Computed values

We ran PET-MAD-S 1.6 (machine-learned potential) on ScPdCuSn (space group F-43m) and found that its lowest optical phonon frequency at Γ (imaginary shown as negative) is 92.86 cm-1.